DFT results

- As2 Rb2 S1 Sc2 (I4/mmm): LDA (remark: doubtful: it includes the strain energy of another functional's geometry) E_form -1.11 eV per atom
- Au3 Ba2 Se2 Te2 (I4/mmm): r2SCAN E_form -0.80 eV per atom